Computed values

Crystal, Space group, System, Method, Remark, Specific surface energy [J/m^2], experiment
C2TaV (11-20), No. 166, t_film = 7.7 Å, r²SCAN, doubtful: it includes the strain energy of another functional's geometry, 3.41, -
Al2GaP3 (010), No. 44, t_film = 5.8 Å, PW91, -, 0.98, -
aluminum antimonide (AlSb), -, "(110) slab, t_film = 10.9 Å", GGA-PBE, doubtful: it includes the strain energy of another functional's geometry, 0.55, -
TiTaSi4, Amm2, "(010) surface, 3.5 Å film", DFT-LDA, doubtful: it includes the strain energy of another functional's geometry, 2.45, -
table salt (NaCl), -, "(001) slab, t_film = 14.0 Å", GGA-PBE, -, 0.14, "surface energy = 0.3 J/m² ((001) face, extrapolated to 0 K, cleavage or contact angle)"
Al2CS, R3m, "(11-20) surface, 6.9 Å film", PET-MAD-S 1.6 (machine-learned potential), -, 1.30, -
tungsten mononitride (WN), No. 186, "(10-10) slab, t_film = 5.0 Å", GGA-PBEsol, -, 1.40, -
LaIr2As2, P4/nmm, "(110) surface, 4.3 Å film", PET-OMAD-S (machine-learned potential), -, 0.95, -
hcp copper (10-11), -, t_film = 3.9 Å, MEAM (force field), -, 1.26, "Cu (fcc, Fm-3m): mean surface energy = 1.75 J/m²"
Cd5Se2Te3 (010), No. 8, t_film = 9.1 Å, GGA-PBE, -, 0.21, -
MoSi4W (010), No. 65, t_film = 11.7 Å, GGA-PBEsol, -, 2.73, -
hafnium titanate (HfTiO4), No. 12, "(100) slab, t_film = 12.2 Å", PBE+U, doubtful: it includes the strain energy of another functional's geometry, 1.56, -
AlAs3Ga2 (100), No. 44, t_film = 10.2 Å, PET-OMat-S (machine-learned potential), -, 0.61, -
epsilon-HfH2, I4/mmm, "(100) surface, 8.7 Å film", optB88-vdW, -, 2.16, -
AlGaP2, P3m1, "(11-20) surface, 5.8 Å film", GGA-PBE, -, 0.79, -
CdZnS2, R3m, "(11-20) surface, 8.0 Å film", WC, doubtful: it includes the strain energy of another functional's geometry, 0.46, -